Calculated properties

* SSeSi in P21/c: r²SCAN electronic dielectric permittivity εel (r2SCAN meta-GGA) 5.02
* In2Se2S in I41md: r²SCAN electronic dielectric permittivity εel (r2SCAN meta-GGA) 4.93
* K2NiF4-type Ca2O4Si in I4/mmm: r²SCAN electronic dielectric permittivity εel (r2SCAN meta-GGA) 3.50
* O12Te2Ti3 in P312: r²SCAN electronic dielectric permittivity εel (r2SCAN meta-GGA) 4.85
* Cu15RhB16S32 in P-4: r²SCAN electronic dielectric permittivity εel (r2SCAN meta-GGA) 8.49
* Ba2O6TeZn in Fm-3m: r²SCAN electronic dielectric permittivity εel (r2SCAN meta-GGA) 4.28
* Zn2InGaAl2Sn2N8 in Pc: r²SCAN electronic dielectric permittivity εel (r2SCAN meta-GGA) 5.92
* AlGeS in R-3m: r²SCAN electronic dielectric permittivity εel (r2SCAN meta-GGA) 6.96